MACE-MPA-0 (machine-learned potential) gives Cs2Zn3N2S [P6/mmm] a C11 of 55.21 GPa, a C12 of 57.50 GPa, a C13 of -2.55 GPa, a C33 of 33.86 GPa and a C44 of -7.33 GPa.
PET-OMat-S (machine-learned potential) gives Cu2AlSe2 [I4/mmm] (remark: doubtful: the cell is unstable against strain in DFT) a C11 of 81.83 GPa, a C12 of 14.84 GPa, a C13 of 29.93 GPa, a C33 of 123.6 GPa and a C44 of -30.10 GPa.
DFT-PBEsol gives NaCl-type VO (remark: doubtful: the cell is unstable against strain in DFT) a C11 of 515.3 GPa, a C12 of 154.3 GPa and a C44 of -74.86 GPa.
MACE-MPA-0 (machine-learned potential) predicts that NbRu [Pm-3m] (using the ZrRu cell parameters) has a C11 of 99.44 GPa, a C12 of 136.4 GPa and a C44 of 19.68 GPa.
DFT (LDA) gives RuCu [Pm-3m] (remark: doubtful) a C11 of 290.4 GPa and a Poisson's ratio (Voigt–Reuss–Hill average) of 0.364.
MACE-MPA-0 (machine-learned potential) predicts that ordered Ta0.5Nb0.5N [P4/mmm] has a C11 of 400.6 GPa, a C12 of 403.4 GPa, a C13 of 206.5 GPa, a C33 of 583.8 GPa and a C44 of -10.77 GPa.
MACE-MPA-0 (machine-learned potential) gives Zn2SbBr [R-3m] a C11 of 43.45 GPa, a C12 of 43.45 GPa, a C13 of 29.35 GPa, a C33 of 61.71 GPa and a C44 of 0.44 GPa.
SevenNet-l3i5 (machine-learned potential) predicts that W2Ni [Fm-3m] has a C11 of 203.2 GPa, a C12 of 240.5 GPa and a C44 of 11.95 GPa.
PET-OMAD-S (machine-learned potential) predicts that LiInSn [P6_3/mmc] has a C11 of 46.19 GPa, a C12 of 58.84 GPa, a C13 of 19.32 GPa, a C33 of 77.45 GPa and a C44 of 9.23 GPa.
SevenNet-l3i5 (machine-learned potential) predicts that fcc W (remark: doubtful: the cell is unstable against strain in DFT) has a C11 of 162.8 GPa, a C12 of 232.1 GPa and a C44 of 52.23 GPa.
MACE-MPA-0 (machine-learned potential) gives MnFePtPd [P4mm] a C11 of 176.7 GPa, a C12 of 235.6 GPa, a C13 of 145.0 GPa, a C33 of 240.6 GPa, a C44 of 85.39 GPa and a maximum zone-centre phonon frequency ω_max of the modelled cell of 223.8 cm-1.
MACE-MPA-0 (machine-learned potential) predicts that InNbO2 [R-3m] has a C11 of 144.3 GPa, a C12 of 84.55 GPa, a C13 of 20.25 GPa, a C33 of 83.96 GPa and a C44 of -7.46 GPa.